DFT results

| crystal | symmetry | system | functional | remark | aluminum-27 nuclear quadrupole coupling eQV_zz/h [MHz] | N↑ − N↓ in the atom's Voronoi cell [electrons] |
|---|---|---|---|---|---|---|
| α-Al2O3 | R-3c | Mg on Al's site next to Si on Al's site, charge +1, spin 1/2, about C1 symmetry, nucleus: Al with 6 O at 1.85 to 1.95 Å, 1.94 Å from the atom with the most spin | PBEsol on HSE06 geometries | - | 2.95 | -0.003 |
| wurtzite aluminum nitride | - | B replacing Al complexed with Ge replacing Al (BAl–GeAl), charge 0, spin 1/2, about C1 symmetry, nucleus: Al with 4 N at 1.88 to 1.89 Å, 3.18 Å from the atom with the most spin | DD-PBE0 on HSE06 geometries | this charge is never the stable one | 1.56 | 0.009 |